Simulation summary

Task: estimate the binary-encounter-Bethe (BEB) theory on G0W0 levels//ωB97X-D3(BJ) result for gaseous SbF2Cl (name: chlorodifluoroantimony) (remark: not checked against measurements).
Answer: total EI cross section (12 eV) 0.0275 Å², total EI cross section (15 eV) 0.730 Å², total EI cross section (20 eV) 2.65 Å², total EI cross section (30 eV) 5.63 Å², total EI cross section (50 eV) 8.30 Å² and total EI cross section (70 eV) 9.07 Å²

Task: estimate the binary-encounter-Bethe (BEB) theory on G0W0 levels//ωB97X-D3(BJ) result for gaseous GaHCl2 (name: dichlorohydridogallium) (remark: not checked against measurements).
Answer: total EI cross section (12 eV) 0.0278 Å², total EI cross section (15 eV) 1.35 Å², total EI cross section (20 eV) 3.83 Å², total EI cross section (30 eV) 6.96 Å², total EI cross section (50 eV) 9.37 Å² and total EI cross section (70 eV) 9.80 Å²

Task: estimate the binary-encounter-Bethe (BEB) theory on G0W0 levels//ωB97X-D3(BJ) result for gaseous Mg(OH)2 (name: dihydroxomagnesium) (remark: not checked against measurements).
Answer: total EI cross section (12 eV) 0.278 Å², total EI cross section (15 eV) 1.18 Å², total EI cross section (20 eV) 2.65 Å², total EI cross section (30 eV) 4.64 Å², total EI cross section (50 eV) 6.40 Å² and total EI cross section (70 eV) 6.87 Å²

Q: What does binary-encounter-Bethe (BEB) theory on G0W0 levels//ωB97X-D3(BJ) give for gaseous SiH3(vinyl) (name: vinylsilane) (remark: not checked against measurements)?
A: The total EI cross section (12 eV) is 0.220 Å², the total EI cross section (15 eV) is 1.42 Å², the total EI cross section (20 eV) is 3.76 Å², the total EI cross section (30 eV) is 7.07 Å², the total EI cross section (50 eV) is 9.38 Å² and the total EI cross section (70 eV) is 9.67 Å².

Task: estimate the binary-encounter-Bethe (BEB) theory on G0W0 levels//ωB97X-D3(BJ) result for gaseous Hf(OMe)3(OSiMe3) (name: trimethoxo(trimethylsiloxo)hafnium) (remark: not checked against measurements).
Answer: total EI cross section (12 eV) 1.12 Å², total EI cross section (15 eV) 4.25 Å², total EI cross section (20 eV) 11.8 Å², total EI cross section (30 eV) 22.6 Å², total EI cross section (50 eV) 31.6 Å² and total EI cross section (70 eV) 33.8 Å²

Q: What does binary-encounter-Bethe (BEB) theory on G0W0 levels//ωB97X-D3(BJ) give for gaseous P(O)H (name: hydridooxophosphorus) (remark: not checked against measurements)?
A: The total EI cross section (12 eV) is 0.173 Å², the total EI cross section (15 eV) is 0.631 Å², the total EI cross section (20 eV) is 1.75 Å², the total EI cross section (30 eV) is 3.43 Å², the total EI cross section (50 eV) is 4.82 Å² and the total EI cross section (70 eV) is 5.16 Å².

Task: estimate the binary-encounter-Bethe (BEB) theory on G0W0 levels//ωB97X-D3(BJ) result for gaseous ZrHF3 (name: trifluorohydridozirconium) (remark: not checked against measurements).
Answer: total EI cross section (12 eV) 0.0370 Å², total EI cross section (15 eV) 0.389 Å², total EI cross section (20 eV) 1.81 Å², total EI cross section (30 eV) 4.17 Å², total EI cross section (50 eV) 6.50 Å² and total EI cross section (70 eV) 7.47 Å²

Q: What does binary-encounter-Bethe (BEB) theory on G0W0 levels//ωB97X-D3(BJ) give for gaseous GaBr3(C2H4) (name: tribromo(ethylene)gallium) (remark: not checked against measurements)?
A: The total EI cross section (12 eV) is 1.07 Å², the total EI cross section (15 eV) is 4.32 Å², the total EI cross section (20 eV) is 9.38 Å², the total EI cross section (30 eV) is 15.7 Å², the total EI cross section (50 eV) is 20.2 Å² and the total EI cross section (70 eV) is 20.7 Å².